Computed values

compound	space group	case	method	volume [Å³/atom]
ZrRhSb	F-43m	-	MS0	20.5
orthorhombic Zr5In	Cmmm, orthorhombic	-	SOGGA11	23.3
tetragonal ZrCoNiSi2	I-4m2, tetragonal	+2% uniaxial strain along [001]	AM05	13.3
rhombohedral Na2LiAg3C6	R32, rhombohedral	+0.75% uniaxial strain along [11-20]	DFT (PBEsol)	19.6
W2O2I7Br	P1	-	DFT-LDA	28.3
monoclinic Rb2CaThTe4	P2/m, monoclinic	-	optB88-vdW	39.0
Ta2MoZn	P4/mmm	-	SG4	16.1
trigonal Hf2CoPtGe2	P3m1, trigonal	-	DFT-LDA	15.9
monoclinic KCuH2	C2/m, monoclinic	+3% uniaxial strain along [001]	DFT (PBEsol)	15.8
Hf4ZnAlO2	P-6m2	-	r2SCAN meta-GGA	15.4
TaP	I41md	-0.8% biaxial strain in the (001) plane	r2SCAN meta-GGA	15.6
hexagonal Zr2Te	P6_3/mmc, hexagonal	-	r2SCAN meta-GGA	24.6